Calculated properties

formula  space group  system  method  lowest optical phonon at the zone centre (negative if imaginary) [cm⁻¹]  mean electronic relative permittivity  long-wavelength refractive index (mean over directions)
ScBi2SbS6  P1, no. 1  +2.4% uniaxial strain along [001], other dimensions held  r2SCAN meta-GGA  35.07  8.684  2.947